Compound & Symmetry & System & Functional & Remark & Net spin moment of the cell [μB] & Largest spin moment on one atom [μB] \\
\hline
Ge₅SiN₈ & No. 82 & bismuth at the germanium position (site 2 of 2), 1 in 10 & DFT (PBEsol) & doubtful: the moment doesn't fit the electron count, so bands are partly filled on this k-mesh & 0.778 & 0.190 \\
wurtzite GaN & - & neutral missing nitrogen atom, 36-atom cell & DFT (PBEsol) & doubtful: the moment doesn't fit the electron count, so bands are partly filled on this k-mesh & 0.551 & 0.047 \\
InGa₃Al₂N₆ & No. 156 & germanium at the nitrogen position (site 3 of 6), 1 in 18 & MS2 & doubtful: the moment doesn't fit the electron count, so bands are partly filled on this k-mesh & 0.869 & 0.101 \\
CaMg₂Bi₂ & No. 164 & neutral bismuth self-interstitial, 30-atom cell & vdW-DF-cx & doubtful & 0.271 & 0.047 \\
InGa₃S₄ & No. 156 & phosphorus at the sulfur position (site 2 of 4), 1 in 16 & rev-vdW-DF2 & doubtful: the moment doesn't fit the electron count, so bands are partly filled on this k-mesh & 0.556 & 0.062 \\
BaZrO₃ & No. 123 & chlorine at the oxygen position (site 1 of 2), under +1.5% of biaxial strain in the (001) plane, 8.33% Cl & DFT (PBE) & doubtful & 0.416 & 0.091 \\
InGaAlN3 & P3m1 & neutral N interstitial, 36-atom cell & PBE+D3(BJ) & - & 1 & 0.524 \\
LuScSi₂O₇ & No. 5 & gallium at the silicon position, 1 in 8 & DFT (PBEsol) & - & 1 & 0.236 \\
CdFe₂O₄ & No. 141 & platinum at the iron position, 1 in 8 & DFT (PBEsol) & doubtful: the moment doesn't fit the electron count, so bands are partly filled on this k-mesh & 4.939 & 3.756 \\
YAlO3 & R3 & P substituting for O (next to 2 Al), 8.33% P & DFT (PBE) & - & 1 & 0.410 \\
Mg₃ZnO₄ & No. 221 & neutral missing magnesium atom, 32-atom cell & DFT (PBE) & doubtful: the moment doesn't fit the electron count, so bands are partly filled on this k-mesh & 1.331 & 0.090 \\
InAlN₂ & No. 156 & neutral missing indium atom, 36-atom cell & BLYP & - & 3 & 0.597 \\